Rb₂MgCrF₆ (space group P4/mmm) by hybrid DFT (HSE06) -> lowering of the HSE06 energy gap when all spins are set parallel 1.31 eV, FM-state bandgap (HSE06) 2.52 eV
Ti₂Ta₅Ga₃C₄ (space group Pmma) by DFT (PBEsol) -> average volume per atom 13.4 Å^3/atom
Al₃O₄F (space group Cc) by r2SCAN+rVV10 -> average volume per atom 8.9 Å^3/atom
NbO2F (space group Amm2) by r2SCAN+D4 -> average volume per atom 15.4 Å^3/atom
Li₂TeF₆ (space group P31m) by DFT (r2SCAN) -> formation energy from the elements -2.62 eV atom⁻¹
Tl₂WCl₆ (space group P4/mnc) by r2SCAN+U+rVV10 -> density ρ 5.67 g/cm3, energy above the convex hull of competing phases -67 meV per atom
RbSb (space group P3₁21) by hybrid DFT (HSE06) -> computed minimum direct energy gap 1.47 eV [lab value: RbSb (P212121): band gap = 0.88 eV]
KYbV2O7 (space group C2) by DFT (PBEsol) -> PBEsol Eg of the non-f bands at the Hubbard-I valence 3.3 eV